DFT results

| compound | space group | system | theory | remark | result |
|---|---|---|---|---|---|
| V3Cr | P4/mmm | - | r2SCAN | - | density 6.690 g/cm³; mean distance to the nearest neighbour 2.530 Å; lattice constant a 2.927 Å; lattice constant c 5.936 Å; mean distance from the V site to its first shell of neighbours 2.704 Å |
| K2LaRuO6 | Fm-3m | - | PET-OMAD-S (machine-learned potential) | without LO-TO splitting | top optical phonon 772 cm⁻¹ |
| BeHg2S3 | Imm2 | - | r2SCAN | - | mean electron mass 0.13 electron masses |
| NbWS3Se | P3m1 | - | PBEsol+DMFT | - | largest lasting moment of a d shell in the paramagnet 0.232 μB; largest instantaneous moment of a d shell 1.699 μB; mass enhancement of the quasiparticles 1.137 |
| hafnium lead carbide MAX phase | - | (0001) in-plane biaxial strain of +1.5%, no out-of-plane cell relaxation | r2SCAN | - | mean distance to the nearest neighbour 2.516 Å; shortest distance from C to its first shell of neighbours 2.302 Å; longest distance from C to its first shell of neighbours 2.302 Å |
| Sr2MgAlIn2 | Cm | +0.75% uniaxial strain along [010] | r2SCAN | - | lattice constant a 11.72 Å; lattice constant b 4.990 Å; lattice constant c 8.147 Å; density 4.352 g/cm³; mean distance to the nearest neighbour 3.059 Å; shortest distance from Sr to its first shell of neighbours 3.417 Å |
| ordered Hg0.375Zn0.625S | P3m1 | - | PBEsol | without LO-TO splitting | top optical phonon 336 cm⁻¹ |
| TaAgNi2 | I4/mmm | - | HSE06 | - | energy of formation 0.1 eV per atom |
| BeCd2O3 | Imm2 | - | optB86b-vdW | - | volume 13 Å³ per atom |
| Ca2ZnO3 | Immm | - | r2SCAN | - | volume 13 Å³ per atom |
| Ag2La2ON3 | Pm | - | HSE06 | - | energy of formation -0.4 eV per atom |
| Ru2Ni | I4/mmm | - | LDA | doubtful: it includes the strain energy of another functional's geometry | energy of formation 0.1 eV per atom |
| LaRu2SiP | I4mm | - | AM05 | - | calculated band gap 0.0 eV |
| thorium nitride bromide | P4/nmm | - | PBEsol | doubtful: it relaxed to a cell whose proportions differ from the given one's by over 8% | volume 21 Å³ per atom |
| ScRhIn5 | P4/mmm | - | PBEsol | - | bulk modulus 84 GPa |
| Mg2PdAg | Fm-3m | - | r2SCAN | - | density of states within about 0.2 eV of the Fermi level 0.315 states/eV per atom; mean Fermi velocity 11.38 10⁵ m/s; shear modulus (Hill average) 33.08 GPa; Young's modulus (Hill average) 88.10 GPa; elastic constant C11 107.2 GPa; elastic constant C12 77.16 GPa |
| Mo2SnP | Pmn21 | - | PBEsol | - | lowest optical phonon at the zone centre (negative if imaginary) 73.40 cm⁻¹ |
| ordered Zn0.25Hg0.75Se | Amm2 | - | Stillinger-Weber (force field) | without LO-TO splitting | top optical phonon 320 cm⁻¹ |
| Co2GaAl | Fm-3m | - | r2SCAN | without LO-TO splitting | top optical phonon 348 cm⁻¹ |
| KNaRbIrH6 | F-43m | - | LDA | without LO-TO splitting | top optical phonon 2230 cm⁻¹ |
| ordered Mo2Si0.5Ge0.5 | I422 | - | r2SCAN | - | density of states within about 0.4 eV of the Fermi level 0.746 states/eV per atom; highest zone-centre vibration of the computed cell 429.8 cm⁻¹; energy of mixing from Mo2Si and Mo2Ge in the I4/mcm structure 14.06 meV/atom |
| Ga2SiTe | I-42d | - | LDA | doubtful | mean electron mass 0.15 electron masses |
| Cs3NaAuI2Cl | Pm | - | r2SCAN | doubtful | mean electron mass 0.69 electron masses |
| ordered MnS0.25Te0.75 | R3m | constrained to the Zn4STe3 lattice | LDA | - | density of states within about 0.2 eV of the Fermi level 0.838 states/eV per atom; spin polarisation near the Fermi level -40.50 %; largest spin moment on one atom 4.332 μB |
| LiFeSn2O6 | R3 | - | r2SCAN | not the ground state | energy of formation -1.8 eV per atom |
| WMo8 | I4/mmm | +2.4% isotropic strain within the (100) plane | r2SCAN | - | volume 16 Å³ per atom |
| BaPtZn2Si | I4mm | - | SCAN | - | density of states within about 0.2 eV of the Fermi level 0.374 states/eV per atom |
| Hg2C2P3N | P21 | - | HSE06 | doubtful: it includes the strain energy of another functional's geometry | energy of mixing from HgCN2 and HgCP2 in the P21/c structure -116.4 meV/atom |
| Nb3Ge5As | C2 | - | optPBE-vdW | - | volume 17 Å³ per atom |
| ordered In0.5Ga0.5S | R3m | uniaxial strain ε = -0.5% along [0001] | r2SCAN+D3(BJ) | - | mean transverse strain 0.055 % |
| Al3P2Sb | Cm | - | HISS | - | volume 23 Å³ per atom |
| Ni9GaGe2 | P-3m1 | - | PBEsol+DMFT | - | largest lasting moment of a d shell in the paramagnet 0.128 μB; largest instantaneous moment of a d shell 1.010 μB; mass enhancement of the quasiparticles 1.608 |